DFT results

According to HSE06 ΔSCF on r2SCAN+rVV10 geometries, a C atom (bonded to 3 H and Si; one of 3 alike) of intact adsorbed SiMe3(NMe2) on fluorinated wurtzite ZnO(10-10), with 11.9 F per nm² (coverage 0.75 per nm²) (remark: not checked against measurements; the surface is metastable, as it has a lower form; a bond of the surface opens) has a ΔBE(C 1s) vs. C bonded to 3 H and 1 Si in Me3SiNMe2(g) of 1.12 eV.

According to r2SCAN ΔSCF on r2SCAN+rVV10 geometries, a C atom (in C6H14O3V; bonded to H, O and 2 C; one of 2 alike) of the adsorbed product of the step O-H* + VO(OiPr)3 → O-VO(OiPr)2* + iPrOH on hydroxylated monoclinic HfO2(-111), with 2.3 terminal OH and 2.3 bridging OH per nm² (coverage 0.76 per nm²) (remark: not checked against measurements; the product may have lower forms) has a core-level C 1s binding-energy shift (relative to C bonded to H, O and 2 C in gaseous VO(OiPr)3) of -0.74 eV, an initial-state part of the C 1s shift (relative to C bonded to H, O and 2 C in gaseous VO(OiPr)3) of 0.30 eV and a final-state (screening) part of the C 1s shift (relative to C bonded to H, O and 2 C in gaseous VO(OiPr)3) of -1.04 eV.

According to r2SCAN ΔSCF on r2SCAN+rVV10 geometries, a C atom (in C5H7O2; bonded to O and 2 C; one of 2 alike) of reacted acetylacetone (enol) (split into C5H7O2 (on Al) and H (on O)) on clean a-Al2O3 slab (adsorbed at an areal density of 0.90/nm²) (remark: not checked against measurements; one small patch, and a learned potential made the glass; other products may be lower; less sure, as electrons probably drifted into a level that the hole pulls down) has a ΔBE of C 1s with respect to C bonded to O and 2 C in isolated acetylacetone (C-O 1.25 Å, C-C 1.43 to 1.50 Å) of 0.47 eV and a final-state (screening) part of the C 1s shift (relative to C bonded to O and 2 C in gaseous Hacac, C-O 1.25 Å, C-C 1.43 to 1.50 Å) of -0.98 eV.

According to RPBE ΔSCF on r2SCAN+rVV10 geometries, a C atom (bonded to H, C and N; one of 2 alike) of intact adsorbed 1,3-dimethylimidazol-2-ylidene on adsorbate-free Co(0001) (adsorbed at an areal density of 1.19/nm²) (remark: not checked against measurements; the hole is probably overscreened in this small cell; a charge-transfer final state, so the main line may lie higher) has a core-level C 1s binding-energy shift (relative to C bonded to H, C and N in gaseous IMe, after adding the adsorbate-free surface's work function) of -0.15 eV.

At the PBEsol ΔSCF on r2SCAN+rVV10 geometries level, a C atom (bonded to 2 H, C and Ga; C-C 1.53 Å, C-Ga 1.98 Å; one of 2 alike) of intact adsorbed GaEt3 on adsorbate-free Ge(100) with buckled Ge-Ge dimers in a p(2×2) arrangement (adsorbed at an areal density of 0.78/nm²) (remark: not checked against measurements; at best metastable, as a reacted form is lower) shows a C 1s XPS binding-energy shift relative to C bonded to 2 H, C and Ga in gas-phase TEG of -1.41 eV.

At the HSE06 ΔSCF on r2SCAN geometries level, As on Si's site next to Si on C's site in 4H-SiC (P63mc) (4H polytype, charge -1, on the C site with 4 Si at 1.88 to 1.90 Å and the Si site with 4 C at 1.88 to 1.89 Å, atom: C with 3 Si at 1.83 to 1.87 Å and 1 As at 2.06 Å, 2.1 Å from the defect) (remark: such values missed their lab check) shows a ΔEB(C 1s) relative to the same site in the perfect lattice of -1.19 eV and a ΔEB(C 1s) relative to the perfect-crystal C site average of -1.16 eV.

At the PBEsol ΔSCF on r2SCAN+rVV10 geometries level, a C atom (in C13H17HfO4; bonded to H, 2 C and Hf; C-C 1.48 to 1.54 Å, C-Hf 2.29 Å) of the adsorbed product of the step O-Hf(MeCp)2(OMe)* + O3 → O-Hf(MeCp)(OMe)(MeCpO3)* (earlier: Hf(MeCp)2Me(OMe) binds at O-H and loses Me as CH4) on α-cristobalite SiO2(101) surface with 4.9 single silanol groups per nm² (adsorbed at an areal density of 0.61/nm²) (remark: not checked against measurements; the product may have lower forms) shows a core-level C 1s binding-energy shift (relative to C bonded to H, 2 C and Hf in gaseous Hf(MeCp)2Me(OMe), a mean over 4 such atoms) of -0.53 eV.

According to r2SCAN ΔSCF on r2SCAN+rVV10 geometries, a C atom (in C6H5S; bonded to H and 2 C, and to W of the surface; C-C 1.44 to 1.47 Å, C-surface W 2.20 Å; one of 2 alike) of reacted PhSH (split into C6H5S (on W) and H (on W)) on adsorbate-free W(110) (adsorbed at an areal density of 0.88/nm²) (remark: not checked against measurements; other products may be lower) has a core-level C 1s binding-energy shift (relative to C bonded to H and 2 C in gaseous PhSH, C-C 1.39 Å, the higher in binding energy of 2 such, after adding the adsorbate-free surface's work function) of -1.51 eV, an initial-state part of the C 1s shift (relative to C bonded to H and 2 C in gaseous PhSH, C-C 1.39 Å, the higher in binding energy of 2 such, after adding the adsorbate-free surface's work function) of 1.22 eV and a final-state (screening) part of the C 1s shift (relative to C bonded to H and 2 C in gaseous PhSH, C-C 1.39 Å, the higher in binding energy of 2 such, after adding the adsorbate-free surface's work function) of -2.73 eV.